Within DFT (r2SCAN), L12 Pt<sub>3</sub>Cr (Pm-3m, #221) is found to have a modulus of rigidity (G) of 91 GPa and a Young's modulus (Y) of 242 GPa.

LuMoP<sub>3</sub>O<sub>12</sub> (P2<sub>1</sub>/c, #14) was studied in hybrid DFT (HSE06), where its calculated smallest valence-to-conduction band separation at the same k-point equals 2.99 eV.

Within DFT (r2SCAN), MnCr<sub>2</sub>C<sub>2</sub> (Pnma, #62) is found to have a modulus of rigidity (G) of 161 GPa and a Young's modulus (Y) of 392 GPa.

The (11-22) surface of SrPtSb-type PtBaAs was studied in DFT (r2SCAN), where its electron work function equals 3.3 eV.